Simulation summary

tetragonal FeAl₃ (space group #136); PET-OMat-S (machine-learned potential); formation energy: -0.33 eV per atom [experiment: FeAl3 (C2/m): formation enthalpy -112.1 kJ/mol (298 K)]
triclinic ZnIn₂S₂Se₂ (space group #1), chlorine dopant on a sulfur site (ClS) (site 2 of 2), 1/10 substitution; HSE06 (remark: doubtful: it includes the strain energy of another functional's geometry); substitution energy: 1.06 eV
monoclinic SiO₂ (space group #14), (001)-oriented surface, film 12.3 angstroms in thickness; HSE06; calculated band gap: 7.53 eV [experiment: bulk SiO2 (phase not stated): band gap 9.0 eV (indirect)]
cubic MnRhSb (space group #216), indium dopant on an antimony site (InSb), 1/8 substitution; r²SCAN; substitution energy: 0.87 eV
Mg5Sc6Al (space group Cmmm), neutral H interstitial, 36-atom cell; r²SCAN; density of states within about 0.4 eV of the Fermi level: 0.839 states/eV per atom
W3TaMo2Al2 (space group Pmm2); PBEsol; volume: 15.4 Å³ per atom
tetragonal InAl₂NP₂ (space group #119), (100)-oriented surface, film 9.4 angstroms in thickness; PBEsol; surface energy: 0.76 J/m²
orthorhombic SrLaAu₃ (space group #63), (110)-oriented surface, film 7.9 angstroms in thickness; HSE06; density of states within about 0.2 eV of the Fermi level: 0.460 states/eV per atom